DFT results

C substituting for As at the Pt(001)/GaAs(001) interface, areal density 1.56 × 10¹⁴ cm⁻² by hybrid DFT (HSE06) (remark: an idealized interface; the same calculation in r2SCAN failed its lab check on Si and Ge) → segregation energy from bulk GaAs -0.89 eV
PtSSe/PtTeS bilayer by r²SCAN+rVV10 → E<sub>bind</sub> 15.72 meV Å⁻², d<sub>int</sub> 3.32 Å, interfacial dipole step ΔV -0.294 eV
AgI (110)/InGaSb<sub>2</sub> (100) [zincblende (110)], coincidence cell 3 by r²SCAN+rVV10 → work of separation 0.33 J/m², closest atomic contact across the interface 2.67 Å, interface dipole potential step 0.74 eV
a-HfSiO<sub>4</sub>/largely disordered Ni<sub>3</sub>Hf interface, with 7 O/nm² at the interface by DFT (r2SCAN) (remark: a learned potential made the glass) → metal work function after separation from the dielectric 4.222 eV
a-ZrO<sub>2</sub>/largely disordered BeHf interface by DFT (r2SCAN) (remark: a learned potential made the glass) → metal work function after separation from the dielectric 3.700 eV, unrelaxed interfacial separation energy per unit area 4.646 J/m²
Pm-3m TiIr3(111) on P63mc BeO(0001)A by r²SCAN+rVV10 (remark: this method failed a lab check: work of separation) → work of separation 2.32 J/m²
tetragonal PbTiO<sub>3</sub> (100) with a SrO<sub>2</sub> (001) overlayer by r²SCAN+rVV10 with HSE06 band edges → valence band offset ΔE<sub>v</sub> (positive if lower in PbTiO<sub>3</sub>) -0.38 eV, conduction band offset ΔE<sub>c</sub> (positive if lower in PbTiO<sub>3</sub>) 1.47 eV
interface of Al<sub>0.4375</sub>Ga<sub>0.5625</sub>As<sub>0.9375</sub>Sb<sub>0.0625</sub> with Al<sub>0.25</sub>Ga<sub>0.75</sub>As<sub>0.625</sub>Sb<sub>0.375</sub> grown on InP(001) by HSE06+SOC → conduction band offset ΔE<sub>c</sub> (positive if lower in Al<sub>0.4375</sub>Ga<sub>0.5625</sub>As<sub>0.9375</sub>Sb<sub>0.0625</sub>) -0.009 eV, valence band offset ΔE<sub>v</sub> (positive if lower in Al<sub>0.25</sub>Ga<sub>0.75</sub>As<sub>0.625</sub>Sb<sub>0.375</sub>) -0.252 eV, calculated band gap E<sub>g</sub> of Al<sub>0.4375</sub>Ga<sub>0.5625</sub>As<sub>0.9375</sub>Sb<sub>0.0625</sub> 1.246 eV, calculated band gap E<sub>g</sub> of Al<sub>0.25</sub>Ga<sub>0.75</sub>As<sub>0.625</sub>Sb<sub>0.375</sub> 0.985 eV
NiSb on diamond(110) by DFT (r2SCAN) → interfacial energy 4.31 J/m²
Be on diamond(001) by DFT (r2SCAN) → interfacial energy 4.09 J/m²
Y<sub>3</sub>Si<sub>5</sub> contact to Si (001), with interfacial Ti by r²SCAN with HSE06 band edges (remark: this method failed its lab check) → E<sub>c</sub> − E<sub>F</sub> at the interface 0.24 eV, E<sub>F</sub> − E<sub>v</sub> at the interface 0.88 eV
Si<sub>3</sub>Ge (112) [diamond structure (110)] with a MgGeP<sub>2</sub> (110) overlayer by r²SCAN+rVV10 (remark: not checked against measurements) → valence band offset ΔE<sub>v</sub> (positive if lower in Si<sub>3</sub>Ge) -0.92 eV, conduction band offset ΔE<sub>c</sub> (positive if lower in Si<sub>3</sub>Ge) 0.30 eV